DFT results

We ran PET-OMAD-S (machine-learned potential) on a phosphorus substitutional on carbon (P_C) in Ti2CO (I41/amd) (1 of 8 replaced) and found that its substitution energy E_sub is 1.67 eV. We ran GGA-PBEsol on the (110) facet of Ti5Co3Al2 (P4/mmm) (thickness t = 8.1 Å) and found that its work function Φ is 4.19 eV.